Computed values

| formula | symmetry | functional | result |
|---|---|---|---|
| Zr3CoNiPdAl3 | P-6 | r2SCAN meta-GGA | number of 4d electrons per zirconium atom in filled states 3.1; band center ε_4d − E_F of occupied Zr states -2.28 eV; number of 3d electrons per cobalt atom in filled states 7.8; band center ε_3d − E_F of occupied Co states -2.03 eV; number of 3d electrons per nickel atom in filled states 8.9; band center ε_3d − E_F of occupied Ni states -2.24 eV |
| LiTlRhF6 | #35 | r2SCAN meta-GGA | number of 2p electrons per fluorine atom in filled states 5.6; centroid of the occupied F 2p PDOS (E_VBM = 0) -4.60 eV |